Computed values

Crystal & System & Theory & Largest Cl–Hf–Si bond angle [degrees] \\
\hline
gaseous Hf(SiH3)Cl3⁻ & doublet, anion of: trichloro(silyl)hafnium & ωB97X-D3(BJ) & 127 \\